{"formula": "CoPd2Ni", "sg": "Cmmm", "xc": "EAM (force field)", "frequency of the lowest Γ-point optical mode (negative values denote imaginary frequencies) [cm⁻¹]": 53.09}
{"formula": "Mg3Na2P2S", "sg": "P4/mmm", "xc": "AM05", "V/N [Å³ per atom]": 19.2}
{"formula": "FeTaO2Se2", "sg": "P2/m", "xc": "AM05", "density of states within about 0.4 eV of the Fermi energy [states/eV per atom]": 0.521, "largest local magnetic moment (spin contribution) [μB]": 3.126}
{"formula": "In3NPAs", "sg": "Imm2", "xc": "PET-MAD-S 1.6 (machine-learned potential)", "frequency of the lowest Γ-point optical mode (negative values denote imaginary frequencies) [cm⁻¹]": 51.63}